Computed values

Calculations on Ga2Al2BAs5 [R3m] with DFT-PBEsol yield a second-order elastic constant C44 of 39.75 GPa, a Poisson's ratio (Voigt–Reuss–Hill average) of 0.260, an empirical-model Hv of 6.648 GPa, a longitudinal wave velocity of the polycrystalline aggregate of 5.435 km/s, a polycrystalline transverse sound velocity of 3.096 km/s and a Debye temperature (elastic) of 371.8 K.
Calculations on TiTa2Ru3 [P4/mmm] with PET-OMAD-S (machine-learned potential) yield a second-order elastic constant C44 of 87.95 GPa, a Poisson's ratio (Voigt–Reuss–Hill average) of 0.362, a longitudinal wave velocity of the polycrystalline aggregate of 5.062 km/s, a polycrystalline transverse sound velocity of 2.352 km/s and a Debye temperature (elastic) of 319.8 K.
Calculations on Na6OTe2 [P-3m1] with PET-OMat-S (machine-learned potential) yield a second-order elastic constant C44 of 15.45 GPa, a Poisson's ratio (Voigt–Reuss–Hill average) of 0.255, a longitudinal wave velocity of the polycrystalline aggregate of 3.752 km/s, a polycrystalline transverse sound velocity of 2.152 km/s and a Debye temperature (elastic) of 246.9 K.
With PET-OMat-S (machine-learned potential), we obtain for HfNb2Si2C5 [R3m] a second-order elastic constant C44 of 20.83 GPa and a Poisson's ratio (Voigt–Reuss–Hill average) of 0.369.
With SevenNet-l3i5 (machine-learned potential), we obtain for Sc2TiGa [P4/mmm] a second-order elastic constant C44 of 20.41 GPa, a Poisson's ratio (Voigt–Reuss–Hill average) of 0.388, a longitudinal wave velocity of the polycrystalline aggregate of 4.699 km/s, a polycrystalline transverse sound velocity of 2.014 km/s and a Debye temperature (elastic) of 250.3 K.
With DFT-PBEsol, we obtain for Ag2InGaTe4 [I-42m] a second-order elastic constant C44 of 21.52 GPa, a Poisson's ratio (Voigt–Reuss–Hill average) of 0.353, a longitudinal wave velocity of the polycrystalline aggregate of 3.342 km/s, a polycrystalline transverse sound velocity of 1.593 km/s and a Debye temperature (elastic) of 169.1 K.
Calculations on NaIBr2 [P63/mmc] with DFT (LDA) yield a second-order elastic constant C44 of -2.45 GPa.
With PET-MAD-S 1.6 (machine-learned potential), we obtain for SrCa3Ag6Al2 [R3m] a second-order elastic constant C44 of 19.56 GPa, a Poisson's ratio (Voigt–Reuss–Hill average) of 0.294, a longitudinal wave velocity of the polycrystalline aggregate of 3.842 km/s, a polycrystalline transverse sound velocity of 2.077 km/s and a Debye temperature (elastic) of 245.2 K.
Calculations on Li2TlAsS4 [I-42m] with PET-MAD-S 1.6 (machine-learned potential) yield a second-order elastic constant C44 of 11.90 GPa, a Poisson's ratio (Voigt–Reuss–Hill average) of 0.305, a longitudinal wave velocity of the polycrystalline aggregate of 3.584 km/s, a polycrystalline transverse sound velocity of 1.899 km/s and a Debye temperature (elastic) of 223.1 K.
With PET-OMAD-S (machine-learned potential), we obtain for Au2In3Sn [R3m] a second-order elastic constant C44 of 12.63 GPa, a Poisson's ratio (Voigt–Reuss–Hill average) of 0.414, a longitudinal wave velocity of the polycrystalline aggregate of 2.895 km/s, a polycrystalline transverse sound velocity of 1.107 km/s and a Debye temperature (elastic) of 130.3 K.
Calculations on half-Heusler TiIrSb with DFT-HSE06 yield a second-order elastic constant C44 of 81.87 GPa, a Poisson's ratio (Voigt–Reuss–Hill average) of 0.306, a longitudinal wave velocity of the polycrystalline aggregate of 5.113 km/s, a polycrystalline transverse sound velocity of 2.706 km/s and a Debye temperature (elastic) of 337.6 K.
Calculations on PtRuNi2Si2 [P4mm] with PET-OMat-S (machine-learned potential) yield a second-order elastic constant C44 of 88.54 GPa and a Poisson's ratio (Voigt–Reuss–Hill average) of 0.346.
With PET-OMAD-S (machine-learned potential), we obtain for NbW5Mo2 [I4/mmm] a second-order elastic constant C44 of 98.38 GPa, a Poisson's ratio (Voigt–Reuss–Hill average) of 0.330, a longitudinal wave velocity of the polycrystalline aggregate of 5.067 km/s, a polycrystalline transverse sound velocity of 2.555 km/s and a Debye temperature (elastic) of 339.9 K.
Calculations on RuNi2Ag [R-3m] with PET-OMat-S (machine-learned potential) yield a second-order elastic constant C44 of 57.47 GPa, a Poisson's ratio (Voigt–Reuss–Hill average) of 0.312, a longitudinal wave velocity of the polycrystalline aggregate of 5.182 km/s, a polycrystalline transverse sound velocity of 2.710 km/s and a Debye temperature (elastic) of 381.0 K.
Calculations on Mo3TiC2Sn2 [P3m1] with PET-OMAD-S (machine-learned potential) yield a second-order elastic constant C44 of 74.89 GPa, a Poisson's ratio (Voigt–Reuss–Hill average) of 0.322, a longitudinal wave velocity of the polycrystalline aggregate of 5.377 km/s, a polycrystalline transverse sound velocity of 2.756 km/s and a Debye temperature (elastic) of 377.5 K.
Calculations on HgCd4S2Se3 [R3m] with PET-OMat-S (machine-learned potential) yield a second-order elastic constant C44 of 13.24 GPa, a Poisson's ratio (Voigt–Reuss–Hill average) of 0.351, a longitudinal wave velocity of the polycrystalline aggregate of 3.483 km/s, a polycrystalline transverse sound velocity of 1.668 km/s and a Debye temperature (elastic) of 182.7 K.
With PET-OMAD-S (machine-learned potential), we obtain for Hf2AgCu [P4/mmm] a second-order elastic constant C44 of 58.65 GPa, a Poisson's ratio (Voigt–Reuss–Hill average) of 0.382, a longitudinal wave velocity of the polycrystalline aggregate of 3.544 km/s, a polycrystalline transverse sound velocity of 1.547 km/s and a Debye temperature (elastic) of 200.4 K.
Calculations on Y2NiIn [P4/mmm] with MACE-MPA-0 (machine-learned potential) yield a second-order elastic constant C44 of 35.26 GPa, a Poisson's ratio (Voigt–Reuss–Hill average) of 0.293, a longitudinal wave velocity of the polycrystalline aggregate of 4.072 km/s, a polycrystalline transverse sound velocity of 2.202 km/s and a Debye temperature (elastic) of 257.0 K.
With DFT-PBEsol, we obtain for BaSrAg2Sb2 [P-3m1] a second-order elastic constant C44 of 27.80 GPa, a Poisson's ratio (Voigt–Reuss–Hill average) of 0.237, a longitudinal wave velocity of the polycrystalline aggregate of 3.631 km/s, a polycrystalline transverse sound velocity of 2.131 km/s and a Debye temperature (elastic) of 229.4 K.
Calculations on Ca2Pd3Zn [R-3m] with MACE-MPA-0 (machine-learned potential) yield a second-order elastic constant C44 of 22.25 GPa, a Poisson's ratio (Voigt–Reuss–Hill average) of 0.309, a longitudinal wave velocity of the polycrystalline aggregate of 4.191 km/s, a polycrystalline transverse sound velocity of 2.202 km/s and a Debye temperature (elastic) of 273.4 K.
With PET-MAD-S 1.6 (machine-learned potential), we obtain for LaGeAl3 [I4mm] a second-order elastic constant C44 of 22.48 GPa, a Poisson's ratio (Voigt–Reuss–Hill average) of 0.359, a longitudinal wave velocity of the polycrystalline aggregate of 4.887 km/s, a polycrystalline transverse sound velocity of 2.289 km/s and a Debye temperature (elastic) of 280.2 K.
Calculations on In5Ga3Sb8 [R3m] with PET-OMAD-S (machine-learned potential) yield a second-order elastic constant C44 of 20.05 GPa, a Poisson's ratio (Voigt–Reuss–Hill average) of 0.283, an empirical-model Hv of 3.367 GPa, a longitudinal wave velocity of the polycrystalline aggregate of 3.614 km/s, a polycrystalline transverse sound velocity of 1.988 km/s and a Debye temperature (elastic) of 207.1 K.
Calculations on Zr3Cd3Cu2 [P-62m] with PET-OMAD-S (machine-learned potential) (remark: doubtful: it relaxed to a cell whose proportions differ from the given one's by over 8%) yield a second-order elastic constant C44 of 54.55 GPa, a Poisson's ratio (Voigt–Reuss–Hill average) of 0.338, a longitudinal wave velocity of the polycrystalline aggregate of 4.168 km/s, a polycrystalline transverse sound velocity of 2.062 km/s and a Debye temperature (elastic) of 260.0 K.
Calculations on CdHg2Zn3Se6 [P3m1] with DFT-PBEsol yield a second-order elastic constant C44 of 16.91 GPa, a Poisson's ratio (Voigt–Reuss–Hill average) of 0.347, a longitudinal wave velocity of the polycrystalline aggregate of 3.565 km/s, a polycrystalline transverse sound velocity of 1.726 km/s and a Debye temperature (elastic) of 196.5 K.
Calculations on KLu2NbO6 [R3] with MACE-MPA-0 (machine-learned potential) yield a second-order elastic constant C44 of 47.59 GPa, a Poisson's ratio (Voigt–Reuss–Hill average) of 0.301, a longitudinal wave velocity of the polycrystalline aggregate of 5.341 km/s, a polycrystalline transverse sound velocity of 2.850 km/s and a Debye temperature (elastic) of 390.0 K.
Calculations on Hf4Al2CB [P-3m1] with PET-MAD-S 1.6 (machine-learned potential) yield a second-order elastic constant C44 of 92.11 GPa, a Poisson's ratio (Voigt–Reuss–Hill average) of 0.195, a longitudinal wave velocity of the polycrystalline aggregate of 4.828 km/s, a polycrystalline transverse sound velocity of 2.971 km/s and a Debye temperature (elastic) of 380.6 K.
Calculations on YSc4AlN6 [P-3m1] with DFT-PBEsol yield a second-order elastic constant C44 of 143.6 GPa, a Poisson's ratio (Voigt–Reuss–Hill average) of 0.218, a longitudinal wave velocity of the polycrystalline aggregate of 9.237 km/s, a polycrystalline transverse sound velocity of 5.547 km/s and a Debye temperature (elastic) of 816.1 K.
Calculations on TiCuAl2 [P4/mmm] with PET-OMAD-S (machine-learned potential) yield a second-order elastic constant C44 of 81.38 GPa, a Poisson's ratio (Voigt–Reuss–Hill average) of 0.260, a longitudinal wave velocity of the polycrystalline aggregate of 6.481 km/s, a polycrystalline transverse sound velocity of 3.691 km/s and a Debye temperature (elastic) of 502.8 K.
With PET-MAD-S 1.6+D3(BJ) (machine-learned potential), we obtain for Sr2YAgF8 [I4/mmm] a second-order elastic constant C44 of 34.13 GPa, a Poisson's ratio (Voigt–Reuss–Hill average) of 0.308, a longitudinal wave velocity of the polycrystalline aggregate of 5.147 km/s, a polycrystalline transverse sound velocity of 2.711 km/s and a Debye temperature (elastic) of 365.9 K.
With PET-MAD-S 1.6 (machine-learned potential), we obtain for WAgGa [P4/nmm] a second-order elastic constant C44 of 60.82 GPa, a Poisson's ratio (Voigt–Reuss–Hill average) of 0.320, a longitudinal wave velocity of the polycrystalline aggregate of 4.051 km/s, a polycrystalline transverse sound velocity of 2.083 km/s and a Debye temperature (elastic) of 275.3 K.
With PET-OMAD-S (machine-learned potential), we obtain for Ga6N3PAs2 [P31m] a second-order elastic constant C44 of 38.31 GPa, a Poisson's ratio (Voigt–Reuss–Hill average) of 0.310, an empirical-model Hv of 6.455 GPa, a longitudinal wave velocity of the polycrystalline aggregate of 5.331 km/s, a polycrystalline transverse sound velocity of 2.797 km/s and a Debye temperature (elastic) of 367.8 K.
Calculations on GaAl4P5 [I-4m2] with GFN1-xTB (tight binding) yield a second-order elastic constant C44 of 48.44 GPa, a Poisson's ratio (Voigt–Reuss–Hill average) of 0.265, an empirical-model Hv of 5.648 GPa, a longitudinal wave velocity of the polycrystalline aggregate of 6.766 km/s, a polycrystalline transverse sound velocity of 3.829 km/s and a Debye temperature (elastic) of 454.9 K.